formula & symmetry & system & functional & remark & result & observed \\
\hline
SrSnCrNbO6 & F-43m & - & DFT-PBE & not the ground state & formation energy per atom -2.30 eV per atom & - \\
GeSiN2 & R3m & +2% biaxial strain in the (0001) plane, other dimensions held & PBE+D3(BJ) & - & strain energy 13.19 meV atom⁻¹; mean in-plane stress σ$_{∥}$ (positive = tensile) 7.763 GPa & - \\
VSiC2 & P3m1 & - & optB88-vdW & doubtful: it includes the strain energy of another functional's geometry & formation energy per atom -0.07 eV per atom & - \\
NaSb & P4/mmm & -1% biaxial strain in the (001) plane & PET-OMat-S (machine-learned potential) & without LO-TO splitting & maximum zone-center phonon frequency (no LO-TO splitting) 175 cm⁻¹ & - \\
germanium telluride & - & 2D sheet, under an in-plane biaxial strain of +1.5% & DFT-PBEsol & - & avg. NN distance r$_{NN}$ 2.696 angstrom; vertical height h between the lowest and highest atoms 2.991 angstrom; shortest bond length from Ge to its first coordination sphere 2.696 angstrom; maximum distance from Ge to its first-shell neighbors 3.198 angstrom & - \\
C$_{5}$Hf$_{2}$V$_{4}$ & R$\bar{3}$m & - & PET-OMat-S (machine-learned potential) & - & wavenumber of the lowest-lying optical phonon at the Brillouin zone centre (negative if imaginary) 89.66 cm⁻¹ & - \\
PdPt$_{3}$ & Cmmm & - & revPBE & - & density of states within about 0.2 eV of the Fermi energy 1.801 states/eV per atom & - \\
LiMnO$_{4}$Rh & Imma & ε_[100] = +2%, uniaxial & DFT-PBEsol & - & maximum distance from Mn to its first-shell neighbors 1.933 angstrom; average Poisson strain -0.579 % & - \\
cubic lead titanate & Pm$\bar{3}$m & external pressure of 10 GPa & DFT-PBEsol & - & cell parameter a 3.857 angstrom; mass per unit volume 8.771 g/cm^3; avg. NN distance r$_{NN}$ 2.088 angstrom; shortest bond length from Pb to its first coordination sphere 2.727 angstrom; maximum distance from Pb to its first-shell neighbors 2.727 angstrom; volumetric strain -4.601 % & PbTiO3 (cubic, Pm-3m) at ambient pressure: a = 3.97 Å; PbTiO3 (perovskite, P4mm) at ambient pressure: density = 8.014 g/cm³ (from unit-cell volume) \\
A15 Ta3Si & Pm-3n & +3% uniaxial strain along [110], other dimensions held & DFT-PBE & - & avg. NN distance r$_{NN}$ 2.655 angstrom; shortest bond length from Ta to its first coordination sphere 2.563 angstrom; maximum distance from Ta to its first-shell neighbors 3.227 angstrom & - \\
ZnSnO2 & P4mm & - & PBE+D3(BJ) & doubtful & conduction-band effective mass 0.32 m_0 & - \\
As$_{2}$PbS$_{4}$ & Pnma & - & DFT-PBE & - & maximum distance from S to its first-shell neighbors 2.522 angstrom & - \\
ordered Ge$_{0.25}$Si$_{0.75}$O$_{2}$ & P2/m & - & optB88-vdW & - & mean atomic volume 8.4 Å^3/atom & - \\
SiV & Amm2 & - & DFT-r2SCAN & - & density of states within about 0.4 eV of the Fermi energy 0.538 states/eV per atom; relative energy vs. the Cmmm polymorph -11.29 meV atom⁻¹ & - \\
B$_{6}$N$_{7}$Sb & Fmm2 & - & DFT (LDA) & doubtful: it includes the strain energy of another functional's geometry & formation energy per atom -0.87 eV per atom & - \\
PbSb & I$\bar{4}$m2 & - & rSCAN & doubtful & density of states within about 0.2 eV of the Fermi energy 0.426 states/eV per atom; average Fermi velocity 10.36 10⁵ m/s & - \\
ZrWN2 & P-3m1 & - & PET-OMat-S (machine-learned potential) & - & Hill shear modulus 194.3 GPa; VRH-averaged elastic modulus E 476.3 GPa; c$_{11}$ 478.4 GPa; c$_{12}$ 156.7 GPa; c$_{13}$ 176.5 GPa; c$_{33}$ 661.0 GPa & - \\
PtS$_{2}$Se$_{4}$Zr$_{2}$ & P3m1 & - & rev-vdW-DF2 & doubtful: the gap is so narrow that the bands may be crossed or inverted & computed E$_{g}$^dir 0.753 eV & - \\
Ba$_{2}$CaO$_{9}$Sn$_{3}$ & Cmmm & - & MACE-MPA-0 (machine-learned potential) & - & formation energy per atom -2.29 eV per atom & - \\
C$_{5}$Si$_{3}$Ti$_{2}$ & P3m1 & external pressure of 8 GPa & DFT-r2SCAN & - & reciprocal of the direction-averaged inverse hole effective mass 1.388 m_0 & - \\
BInP$_{2}$ & P3m1 & ε = +3% along [0001], all other strain components zero & DFT-PBEsol & - & density of states within about 0.2 eV of the Fermi energy 0.186 states/eV per atom; average Fermi velocity 4.124 10⁵ m/s; strain energy 11.94 meV atom⁻¹; uniaxial stress (+ tensile, − compressive) 6.847 GPa & - \\
HgO$_{4}$V$_{2}$ & I4$_{1}$/a & - & PBE+U & - & magnetic moment 0.57 Bohr magnetons per atom & - \\
AgAlCu$_{2}$ & F$\bar{4}$3m & - & DFT-PBE & - & mean atomic volume 14.1 Å^3/atom & - \\
Li$_{2}$Y & Fd$\bar{3}$m & with the lattice vectors of Li$_{2}$Ca & WC & - & density of states within about 0.2 eV of the Fermi energy 0.972 states/eV per atom & - \\
ZrTiH4 & C2/m & -3% biaxial strain in the (001) plane & WC & - & density of states at the Fermi level 0.308 states/eV per atom & - \\
HfNZr & Cmmm & ε_[010] = -1%, uniaxial & DFT-r2SCAN & - & cell parameter a 7.545 angstrom; cell length b 7.590 angstrom; lattice parameter c 3.283 angstrom; mass per unit volume 10.03 g/cm^3; avg. NN distance r$_{NN}$ 2.239 angstrom; shortest bond length from N to its first coordination sphere 2.231 angstrom & - \\
Ni2Ge & P63/mmc & +1% uniaxial strain along [0001] & DFT-PBEsol & - & mean atomic volume 11.5 Å^3/atom & - \\
CrMoO$_{6}$ & Pm & - & rVV10 & doubtful & conduction-band effective mass 1.40 m_0 & - \\
As$_{3}$LaSb$_{2}$ & P$\bar{6}$m2 & - & DFT-PBE & without LO-TO splitting & maximum zone-center phonon frequency (no LO-TO splitting) 169 cm⁻¹ & - \\
Co$_{3}$Fe$_{2}$Ni$_{3}$ & Fmmm & ε_[010] = -4.5%, uniaxial & PET-OMat-S (machine-learned potential) & - & strain energy 7.289 meV atom⁻¹; uniaxial stress (+ tensile, − compressive) -4.378 GPa & - \\
PtPdGeSi & Pm & - & DFT-r2SCAN & - & density of states within about 0.2 eV of the Fermi energy 0.274 states/eV per atom & - \\
Cu5Co3 & P-6m2 & - & DFT-PBEsol & - & mean atomic volume 11.9 Å^3/atom & - \\